Calculated properties

Task: estimate the EAM (force field) result for the tetragonal AgAl₃ (1 0 0) surface in P4/nmm, tetragonal (12.9 Å slab).
Answer: surface energy σ 1.08 J m⁻²

Task: estimate the MS-B86bl result for the trigonal MgZrSb₂ (10-10) surface in P-3m1, trigonal (14.1 Å slab) (remark: doubtful: it includes the strain energy of another functional's geometry).
Answer: surface energy σ 0.75 J m⁻²